First-principles data

| Compound | Case | Theory | Remark | Ru 3d5/2 binding energy (referenced to the Fermi level, calibrated to one measured line) [eV] | Ru 3d5/2 core-level shift with respect to the substrate line [eV] |
|---|---|---|---|---|---|
| bare Ru(0001) | surface Ru atom (bonded to 9 Ru, and to N of the adsorbate; 0.1 Å above the adsorbate-free surface's top heavy atom) beside intact adsorbed NF3, coverage 0.99 per nm² | PBEsol ΔSCF on r2SCAN+rVV10 geometries | its lab check passed, but had no case like this; at best metastable, as a reacted form is lower | 279.84 | -0.16 |